First-principles data

Compound; Symmetry; Case; Method; Calculated gap between filled and empty levels [eV]; Net spin moment of the cell [μB]
2H-ScCuO2; P63/mmc; Ir substituting for Cu, 1 in 8; DD-r2SCANH; 2.129; 2